SevenNet-l3i5 (machine-learned potential) run on SnCd₅ZnO₈ [Immm] (remark: doubtful: the cell and its end members may not have kept one structure) finished: energy of mixing ΔE_mix (reference states: Cd₆SnO₈ and Zn₆SnO₈, both in space group Fm3̄m) = 16.41 meV per atom
AM05 run on SnCd₂Zn₄O₈ [I4/mmm] (remark: doubtful: the cell and its end members may not have kept one structure) finished: energy of mixing ΔE_mix (reference states: Cd₆SnO₈ and Zn₆SnO₈, both in space group Fm3̄m) = 75.81 meV per atom